Within LAK on r²SCAN geometries, an In atom (bonded to 5 O; 2.62 Å from the defect) at an O vacancy holding two H (charge 0; as two H on metals; the missing O was bonded to 3 In and 1 Zn; nearest metals In at 1.8 Å, Zn at 2.0 Å, In at 2.2 Å, In at 2.6 Å and Ga at 3.5 Å) in InGaZnO4 (amorphous) (remark: such values missed their lab check, which had only other elements; a learned potential made the glass; includes a lasting rearrangement of the glass) is found to have a ¹¹⁵In C_Q of -230 MHz.